Hf3O8Zr in Pmm2 by MACE-MPA-0 (machine-learned potential) -> energy relative to the ordered I-42m structure -0.198 meV/atom